{"compound": "amorphous InGaZnO4 surface at a coverage of 6.9 OH per nm²", "system": "N atom (in C8H23N2Si; bonded to 2 C and Si, and to Ga of the surface) of reacted SiH2(NEt2)2 (turned into C8H23N2Si (with H from the slab, on Ga and O)), at a coverage of 0.43/nm²", "method": "PBEsol ΔSCF on r²SCAN+rVV10 geometries", "remark": "not checked against measurements; one small patch, and a learned potential made the glass; the surface is metastable, as it has a lower form; other products may be lower", "core-level N 1s binding-energy shift (relative to N bonded to 2 C and Si in gaseous SiH2(NEt2)2) [eV]": 0.10}
{"compound": "a-SiO2 (4.1 F/nm²)", "system": "N atom (bonded to H, C and N) of intact adsorbed 1,2,4-triazole, at a coverage of 0.69/nm²", "method": "HSE06 ΔSCF on r²SCAN+rVV10 geometries", "remark": "not checked against measurements; one small patch, and a learned potential made the glass; the surface is metastable, as it has a lower form", "core-level N 1s binding-energy shift (relative to N bonded to H, C and N in gaseous triazole) [eV]": 0.88}
{"compound": "monoclinic ZrO2(010) between TiN(001) electrodes with 5.5 more O per nm²", "system": "N atom (bonded to 5 Ti at 2.06 to 2.10 Å; 2.2 Å from the defect's centre; 4.3 Å into the electrode from the electrode's outer plane) at a Ti vacancy (4.3 Å into the electrode from the electrode's outer plane) in a stack", "method": "LAK ΔSCF on r²SCAN geometries", "remark": "atoms' shifts narrowly missed their lab check; one small model of the interface", "core-level N 1s binding-energy shift (relative to the same atom without the defect) [eV]": -0.65}
{"compound": "O-covered Ir(111) (0.25 ML, fcc sites, 2×2)", "system": "N atom (bonded to H and 2 C, and to Ir of the surface) of intact adsorbed HNEtMe, at a coverage of 0.98/nm²", "method": "r²SCAN ΔSCF on r²SCAN+rVV10 geometries", "remark": "not checked against measurements", "core-level N 1s binding-energy shift (relative to N bonded to H and 2 C in gaseous HNEtMe, after adding the adsorbate-free surface's work function) [eV]": 0.71, "initial-state part of the N 1s shift (relative to N bonded to H and 2 C in gaseous HNEtMe, after adding the adsorbate-free surface's work function) [eV]": 3.72, "final-state (screening) part of the N 1s shift (relative to N bonded to H and 2 C in gaseous HNEtMe, after adding the adsorbate-free surface's work function) [eV]": -3.01}
{"compound": "Si3N4 on the polar planes of GaN", "system": "N atom (bonded to 4 Ga at 1.87 to 2.02 Å; 3.2 Å from the defect's centre; 5.9 Å into the GaN from the interface at the N face (000-1) of GaN) at an N vacancy (charge +3; 6.0 Å into the GaN from the interface at the N face (000-1) of GaN) in a stack", "method": "r²SCAN ΔSCF on HSE06 geometries", "remark": "atoms' shifts narrowly missed their lab check; one small model of the interface; a final state kept from drawing electrons into an empty level", "core-level N 1s binding-energy shift (relative to the mean line inside the GaN without the defect) [eV]": 1.33}
{"compound": "OH-terminated anatase TiO2(001) (4.7 terminal OH nm⁻²)", "system": "N atom (bonded to 2 H and N, and to Ti of the surface; one of 2 alike) of intact adsorbed N2H4, at a coverage of 0.78/nm²", "method": "r²SCAN ΔSCF on r²SCAN+rVV10 geometries", "remark": "not checked against measurements; the real surface's full reconstruction is left out", "core-level N 1s binding-energy shift (relative to N bonded to 2 H and N in gaseous N2H4) [eV]": 0.66, "initial-state part of the N 1s shift (relative to N bonded to 2 H and N in gaseous N2H4) [eV]": 2.75, "final-state (screening) part of the N 1s shift (relative to N bonded to 2 H and N in gaseous N2H4) [eV]": -2.09}
{"compound": "pristine RuAl(110)", "system": "N atom (in C2H5N; bonded to 2 C, and to Al and Ru of the surface) of reacted Ta(NMe2)5 (split into C8H24N4Ta (on Al and Ru), C2H5N (on Al and Ru) and H (on Ru)), at a coverage of 1.00/nm²", "method": "PBEsol ΔSCF on r²SCAN+rVV10 geometries", "remark": "not checked against measurements; other products may be lower", "core-level N 1s binding-energy shift (relative to N bonded to 2 C and Ta in gaseous Ta(NMe2)5, a mean over 5 such atoms, after adding the adsorbate-free surface's work function) [eV]": 0.78}
{"compound": "monoclinic ZrO2(-111) hydroxylated to 4.5 bridged OH groups/nm²", "system": "N atom (bonded to H, C and Si, and to Zr of the surface) of intact adsorbed SiH2(NHtBu)2, at a coverage of 0.75/nm²", "method": "PBEsol ΔSCF on r²SCAN+rVV10 geometries", "remark": "not checked against measurements; a bond of the surface opens", "core-level N 1s binding-energy shift (relative to N bonded to H, C and Si in gaseous SiH2(NHtBu)2) [eV]": -0.56}